First-principles data

At the r²SCAN level, titanium-doped R3m InGaZnO4 with a dopant concentration of 1.4×10²¹ cm⁻³ (11.1% of the zinc sites) (periodically doped crystal, Ga and Zn segregated by layer, neutral dopants, cell held at the pristine r2SCAN size and shape, no spin-orbit interaction) (remark: not checked against measurements; dopant states pin the Fermi level, so the carrier count is an estimate) shows a mean energy of the third-lowest majority-spin Ti d level in the conduction band (above the valence band edge) of 5.02 eV, a bottom of the third-lowest majority-spin Ti d level in the conduction band (above the valence band edge) of 4.91 eV, a top of the third-lowest majority-spin Ti d level in the conduction band (above the valence band edge) of 5.13 eV, a filling of the third-lowest majority-spin Ti d level in the conduction band of 0.0 % and a share on Ti of the third-lowest majority-spin Ti d level in the conduction band of 63 %.